Simulation summary

With transition-state theory on optB88-vdW//r²SCAN+rVV10 (no better than guessing on published processes), we obtain for the initial uptake of Mo(CO)6 with no inhibitor on clean (110) surface of molybdenum in comparison with amorphous HfO<sub>2</sub> bearing 6.7 OH per square nanometer (at 10 Pa precursor) (remark: r2SCAN+rVV10 missed its lab check on sticking probabilities; first steps on ideal surfaces, not a film's selectivity; one patch of a glass that a learned potential made; this approach missed its lab check on selectivity; uptake on Mo(110) may be too high) a lg of the substrate-to-substrate uptake rate ratio, Mo(110) divided by HfO<sub>2</sub>, T = 150 °C of 8.3, a lg of the substrate-to-substrate uptake rate ratio, Mo(110) divided by HfO<sub>2</sub>, T = 250 °C of 7.5 and a lg of the substrate-to-substrate uptake rate ratio, Mo(110) divided by HfO<sub>2</sub>, T = 350 °C of 6.9.